DFT results

| Formula | Space group | Method | Result |
|---|---|---|---|
| Ba8N2S | No. 12 | r2SCAN+rVV10 | elastic tensor component C46 -2.0 GPa |
| Ca2PdCu2 | No. 71 | DFT-r2SCAN | magnitude of the Pd quadrupole coupling constant 162 MHz; highest Pd NQR frequency 48.4 MHz; Vzz at the Cu nucleus 6.61 ×10²¹ V/m²; Cu-site field-gradient asymmetry parameter 0.12; magnitude of the Cu quadrupole coupling constant 35.2 MHz; highest Cu NQR frequency 17.6 MHz |
| Y4RuAu | No. 15 | DFT-r2SCAN | 4d-projected electron count per Y site in the occupied bands 2.0; Y 4d-band center vs. EF (occupied states) -1.69 eV; 4d-projected electron count per Ru site in the occupied bands 7.5; Ru 4d-band center vs. EF (occupied states) -2.26 eV; 5d-projected electron count per Au site in the occupied bands 9.5; Au 5d-band center vs. EF (occupied states) -5.05 eV |
| Ca2NiCu2 | Immm | DFT-r2SCAN | elastic tensor component C44 17.7 GPa; elastic tensor component C55 14.6 GPa; elastic tensor component C66 48.0 GPa |